Crystal & Space group & System & Theory & Remark & Static dielectric constant \\
\hline
PbTi2SnO6 & Amm2 & +1.2% biaxial strain in the (001) plane & r2SCAN & - & 38.2 \\
Zn2TiSnO6 & R3 & - & r2SCAN+D3(BJ) & - & 18.7 \\
BiAg$_2$NaBrCl$_5$ & P1, triclinic & - & r2SCAN & - & 11.0 \\
IrRbS$_2$ & R3m, rhombohedral & - & PBEsol & - & 10.8 \\
LuAsO4 & I41/a & on the lattice of LuVO4 & PBEsol & - & 13.4 \\
Sb$_3$AsO$_4$F$_4$ & P1, triclinic & - & r2SCAN+D3(BJ) & doubtful: it relaxed to a cell whose proportions differ from the given one's by over 8% & 7.1 \\
Rb$_4$CsICl$_4$ & Imm2, orthorhombic & - & PBEsol & - & 6.5 \\
InCuZnMgS$_4$ & I$\bar{4}$, tetragonal & shear strain of +4.5% between the [001] and [110] directions & PBEsol & doubtful & 9.8 \\
GaScRb$_2$Br$_6$ & R$\bar{3}$, rhombohedral & - & r2SCAN & - & 17.9 \\
Be$_2$C$_3$ & Pnnm, orthorhombic & uniaxial [010] strain of +3.6% & PBEsol & - & 13.9 \\
Na6OSI2 & Fm-3m & - & PBEsol & - & 10.7 \\
calcium zinc oxysulfide & P6$_3$mc, hexagonal & - & r2SCAN+D3(BJ) & - & 10.0 \\
Ba2HFI2 & P-4m2 & +1.6% uniaxial strain along [110] & PBEsol & - & 9.9 \\
Sc2ZnO4 & R3m & - & PBEsol & - & 21.2 \\
Be$_2$SrPAs & I4mm, tetragonal & - & PBEsol & doubtful & 30.6 \\
KNa2Au3C6 & C2/m & - & PBEsol & - & 9.0 \\
Mg$_5$CdS$_5$Se & P3m1, trigonal & - & r2SCAN & - & 6.7 \\
SnCs$_2$Br$_4$I$_2$ & I4/mmm, tetragonal & - & r2SCAN & doubtful & 6.8 \\
RbSbTe$_2$ & R3m, rhombohedral & - & PBEsol & doubtful & 34.5 \\
BiIn$_2$Pt$_4$Ti$_4$Sb & I$\bar{4}$, tetragonal & ε = +4.5% along [110], all other strain components zero & PBEsol & doubtful & 30.1 \\
Au$_2$RbCs$_3$P$_2$ & Pm, monoclinic & - & r2SCAN & doubtful & 14.2 \\
β-aluminium titanate & - & uniaxial [001] strain of +1% & r2SCAN & - & 15.7 \\
Rb3SbSe4 & I-43m & - & PBEsol & - & 8.1 \\
SnNa$_2$GeCl$_6$ & R3, rhombohedral & - & PBEsol & - & 10.8 \\
ordered Ba$_{0.25}$Sr$_{0.75}$O$_2$ & Immm, orthorhombic & - & r2SCAN & - & 14.1 \\
SnLi$_2$Na$_2$O$_4$ & C2/m, monoclinic & uniaxial [100] strain of +1.5% & r2SCAN & - & 7.2 \\
YKS$_2$ & R$\bar{3}$m, rhombohedral & (11$\bar{2}$0) biaxial strain, ε = +1% & r2SCAN & - & 11.1 \\
In$_2$CdSiN$_4$ & I$\bar{4}$2m, tetragonal & - & PBEsol & doubtful & 12.7 \\
lithium hexafluorotitanate & P$\bar{3}$1m, trigonal & shear strain of +3.38% between the [0001] and [1$\bar{1}$00] directions & r2SCAN+D3(BJ) & - & 9.9 \\
TiZrMgO$_5$ & Cmc2$_1$, orthorhombic & at p = 8 GPa & PBEsol & - & 18.1 \\
thortveitite-type indium disilicate & - & uniaxial [010] strain of -1.6% & PBEsol & - & 9.5 \\
In$_2$MgSeS$_3$ & P1, triclinic & uniaxial [100] strain of +3.6% & PBEsol & - & 9.0 \\